{"formula": "Sr2Ag4Sn3Sb", "sg": "P-4m2, no. 115", "xc": "DFT-r2SCAN", "mass density [g/cm3]": 6.98}
{"formula": "Tm3Ir4Ge13", "sg": "Pm-3n, no. 223", "xc": "DFT-r2SCAN", "mass density [g/cm3]": 10.3}
{"formula": "MgSb2F8", "sg": "C2/m, no. 12", "xc": "r²SCAN+rVV10", "mass density [g/cm3]": 4.36}
{"formula": "Cu3AsO4", "sg": "P-43m, no. 215", "xc": "DFT-r2SCAN", "mass density [g/cm3]": 5.71}
{"formula": "Ca2Au3ZnGe4", "sg": "P-4m2, no. 115", "xc": "DFT-r2SCAN", "mass density [g/cm3]": 8.51}
{"formula": "NiPt2F11", "sg": "Ibam, no. 72", "xc": "r²SCAN+U+rVV10", "mass density [g/cm3]": 5.99}
{"formula": "Sc2MgZr4", "sg": "Cmmm, no. 65", "xc": "DFT-r2SCAN", "mass density [g/cm3]": 4.76}
{"formula": "germanium telluride", "sg": "Cmcm, no. 63", "xc": "r²SCAN+rVV10", "remark": "elastically unstable", "mass density [g/cm3]": 6.02, "observed": "GeTe (rhombohedral, low-temperature, R3m): density 6.2 g/cm³ (experimental density)"}
{"formula": "Au2SnP2", "sg": "Cmcm, no. 63", "xc": "DFT-r2SCAN", "mass density [g/cm3]": 9.25}
{"formula": "La2NiPd4As3", "sg": "P-4m2, no. 115", "xc": "DFT-r2SCAN", "mass density [g/cm3]": 8.60}
{"formula": "Ba2RhPd3In4", "sg": "P-4m2, no. 115", "xc": "DFT-r2SCAN", "remark": "elastically unstable", "mass density [g/cm3]": 7.87}
{"formula": "GaSi2Te6", "sg": "C2/c", "xc": "r²SCAN+rVV10", "mass density [g/cm3]": 5.06}
{"formula": "YbCo6Ge6", "sg": "P6/mmm, no. 191", "xc": "DFT-r2SCAN", "mass density [g/cm3]": 9.18}
{"formula": "Na6FeS4", "sg": "P6_3mc, no. 186", "xc": "DFT-r2SCAN", "mass density [g/cm3]": 2.27}
{"formula": "nickel dicyanamide", "sg": "P4_2/mnm, no. 136", "xc": "DFT-r2SCAN", "remark": "elastically unstable", "mass density [g/cm3]": 1.96}
{"formula": "Ba", "sg": "Fm-3m", "xc": "DFT-r2SCAN", "remark": "elastically unstable", "mass density [g/cm3]": 3.40, "observed": "Ba (bcc, Im-3m): density 3.6 g/cm³"}